First-principles data

1. trigonal CdZnS₂ [P3m1, #156]: DFT (PBEsol) calculated largest Eg near the Fermi energy 1.179 eV, calculated occupied-unoccupied gap 1.179 eV
2. monoclinic HfZrGe₂O₈ [C2, #5]: HSE06@PBE calculated largest Eg near the Fermi energy 6.136 eV, calculated occupied-unoccupied gap 6.136 eV